Calculated properties

gaseous ZnBr2 in the saturated vapor over solid ZnBr2 (framework structure, space group I41/acd, 16 formula units per primitive cell) was studied in r2SCAN+rVV10//rev-vdW-DF2 (remark: the same calculation in rev-vdW-DF2 missed its lab check on differences between like compounds; melting and decomposition are ignored), where its mole fraction at T(P_vap = 1 Torr) equals 0.98.
Within r2SCAN-D4//rev-vdW-DF2, gaseous MgC11H21NO3 in the saturated vapor over solid Mg2(dmamp)2(acac)2 (molecular crystal, space group P-1, 1 formula unit per primitive cell) (remark: the same calculation in rev-vdW-DF2 missed its lab check on differences between like compounds; melting and decomposition are ignored; this method overstates metal-organics' vapor pressures, on average over tenfold) is found to have a mole fraction at T(P_vap = 1 Torr) of 7.9e-10.